Calculated properties

When CoPtAs [P4/nmm] is calculated with r²SCAN, the density of states within about 0.2 eV of the Fermi energy is 0.271 states/eV per atom.